Computed values

compound; system; method; remark; standard-state Gibbs free energy change (25 °C) [kJ/mol]
aqueous conversion of [HfF3(OH)(H2O)2] (octahedral, singlet) to [HfF3(OH)(H2O)3] (capped octahedral, singlet); balanced by liquid water; ωB97M-V/SMD//B3LYP-D4 with no outer waters; not checked against measurements; 28.6
aqueous conversion of [Fe(C3H4N2)(OH)(H2O)4]⁺ (octahedral, quintet, ligand bound by 1 ring N, protonated at ring N) to [Fe(C3H4N2)(OH)(H2O)3]⁺ (trigonal bipyramidal, quintet, ligand bound by 1 ring N, protonated at ring N); "balanced by liquid water; ligand, in any protonation state: pyrazole"; r²SCAN-D4/SMD//B3LYP-D4 with no outer waters; not checked against measurements; 5.5